Simulation summary

HSE06 run on N-decorated V_O near the interface between the (100) face of orthorhombic Hf0.5Zr0.5O2 and amorphous SiO2, 0.7 Å from interface 1, on the orthorhombic Hf0.5Zr0.5O2 side (remark: one site in one model; the defect moves or rebonds away from this site; includes a wider rearrangement of the stack; this method missed its lab check) finished: (+3/+1) charge transition level above the VBM of orthorhombic Hf0.5Zr0.5O2 = 2.45 eV